{"formula": "Sr4RhZn3", "sg": "Pmm2", "xc": "r2SCAN meta-GGA", "mean Bader charge (Sr) [e]": 1.23, "mean Bader charge (Rh) [e]": -1.75, "mean Bader charge (Zn) [e]": -1.06}
{"formula": "Ca2Ag4Al5", "sg": "Fmmm, #69", "xc": "r2SCAN meta-GGA", "mean Bader charge (Ca) [e]": 1.40, "mean Bader charge (Ag) [e]": -1.41, "mean Bader charge (Al) [e]": 0.57}